Simulation summary

Task: estimate the PET-OMAD-S (machine-learned potential) result for the (11-20) surface plane of Zn2BeSeTe2 [P3m1, No. 156] (8.2 Å film).
Answer: specific surface energy 0.34 J m⁻²

Q: What does HSE06 give for the point defect Pd(Ir) in L12 Ir3Ti [Pm-3m, No. 221] (1 in 24)?
A: The DOS within ~0.4 eV of E_F is 0.503 states/eV per atom.